Simulation summary

## Ca3SiO (space group Imma), S substituting for Si, 1 in 6
DFT-LDA results
remark: doubtful: it includes the strain energy of another functional's geometry
ΔE_sub: -0.82 eV

## Y3Sc2In3N8 (space group Cm), Mg substituting for Sc (site 2 of 2), 1 in 4
r2SCAN meta-GGA results
ΔE_sub: 3.84 eV